Within r2SCAN, CdVO3Cl [Pnma] is found to have a gap slope with pressure of 9.7 meV/GPa, a computed gap slope with log volume of -0.39 eV, a computed least direct gap slope with log volume of -0.55 eV and a hydrostatic bulk modulus of 40.4 GPa.
Within r2SCAN, AgAsSeO6 [P312] is found to have a gap slope with pressure of -56.6 meV/GPa, a computed gap slope with log volume of 4.52 eV, a computed least direct gap slope with log volume of 3.55 eV and a hydrostatic bulk modulus of 79.8 GPa.
Within r2SCAN, monoclinic Li$_2$ZrF$_6$ [P2$_1$/c] is found to have a gap slope with pressure of 4.5 meV/GPa, a computed gap slope with log volume of -0.29 eV, a computed least direct gap slope with log volume of -0.64 eV and a hydrostatic bulk modulus of 65.0 GPa.
C$_6$H$_{17}$NO$_2$P$_2$ [P$\bar{1}$] was studied in r2SCAN+rVV10, where its gap slope with pressure equals 117 meV/GPa, its computed gap slope with log volume equals -1.63 eV, its computed least direct gap slope with log volume equals -1.58 eV and its hydrostatic bulk modulus equals 13.9 GPa.
BPS4 [P222] was studied in r2SCAN+rVV10, where its gap slope with pressure equals 27.8 meV/GPa, its computed gap slope with log volume equals -0.40 eV, its computed least direct gap slope with log volume equals -1.12 eV and its hydrostatic bulk modulus equals 14.3 GPa.
double perovskite Sr$_2$HoRuO$_6$ was studied in r2SCAN (remark: 4f levels left out; 4f moments left out), where its gap slope with pressure equals -4.8 meV/GPa, its computed gap slope with log volume equals 0.74 eV, its computed least direct gap slope with log volume equals 0.64 eV, its log moment slope with log volume equals 0.11 and its hydrostatic bulk modulus equals 154 GPa.
LaMn$_2$GeN [Cmcm] was studied in r2SCAN, where its gap slope with pressure equals 3.3 meV/GPa, its computed gap slope with log volume equals -0.31 eV, its computed least direct gap slope with log volume equals -2.20 eV, its log moment slope with log volume equals 0.73 and its hydrostatic bulk modulus equals 95.6 GPa.
Rb$_3$ScF$_6$ [Fm$\bar{3}$m] was studied in r2SCAN, where its gap slope with pressure equals 136 meV/GPa, its computed gap slope with log volume equals -4.97 eV, its computed least direct gap slope with log volume equals -4.97 eV and its hydrostatic bulk modulus equals 36.5 GPa.
RbCrCl$_3$ [C2/c] was studied in r2SCAN+U+rVV10, where its gap slope with pressure equals -97.3 meV/GPa, its computed gap slope with log volume equals 1.92 eV, its computed least direct gap slope with log volume equals 1.62 eV, its log moment slope with log volume equals 0.10 and its hydrostatic bulk modulus equals 19.7 GPa.
Within r2SCAN, BaTb$_2$O$_4$ [Pnma] (remark: 4f levels left out) is found to have a gap slope with pressure of 2.2 meV/GPa, a computed gap slope with log volume of -0.27 eV, a computed least direct gap slope with log volume of -0.27 eV and a hydrostatic bulk modulus of 123 GPa.
Cs$_2$NiH$_6$ [Fm$\bar{3}$m] was studied in r2SCAN, where its gap slope with pressure equals 21.7 meV/GPa, its computed gap slope with log volume equals -0.31 eV, its computed least direct gap slope with log volume equals -0.42 eV and its hydrostatic bulk modulus equals 14.4 GPa.
Within r2SCAN+U, GdFe$_3$(BO$_3$)$_4$ [R32] is found to have a gap slope with pressure of 15.9 meV/GPa, a computed gap slope with log volume of -2.74 eV, a computed least direct gap slope with log volume of -2.81 eV, a log moment slope with log volume of 0.03 and a hydrostatic bulk modulus of 172 GPa.
Within r2SCAN+rVV10, V2Se9 [C2/c] is found to have a gap slope with pressure of -123 meV/GPa, a computed gap slope with log volume of 2.17 eV, a computed least direct gap slope with log volume of 1.99 eV, a log moment slope with log volume of 0.71 and a hydrostatic bulk modulus of 17.7 GPa.
K$_2$S$_2$O$_6$ [P321] was studied in r2SCAN, where its gap slope with pressure equals 134 meV/GPa, its computed gap slope with log volume equals -2.04 eV, its computed least direct gap slope with log volume equals -2.04 eV and its hydrostatic bulk modulus equals 15.3 GPa.
CaHAsO4·2H2O [Cc] was studied in r2SCAN+rVV10, where its gap slope with pressure equals 46.1 meV/GPa, its computed gap slope with log volume equals -2.31 eV, its computed least direct gap slope with log volume equals -2.49 eV and its hydrostatic bulk modulus equals 50.2 GPa.
La$_6$WO$_{12}$ [R$\bar{3}$] was studied in r2SCAN, where its gap slope with pressure equals -12.9 meV/GPa, its computed gap slope with log volume equals 1.70 eV, its computed least direct gap slope with log volume equals 1.26 eV and its hydrostatic bulk modulus equals 132 GPa.